Cu2Al2S2TeSe (space group P1) by HISS (remark: doubtful: it includes the strain energy of another functional's geometry) → energy of mixing ΔE_mix (reference states: CuAlSTe and CuAlSSe, both in space group Cc) 8.929 meV per atom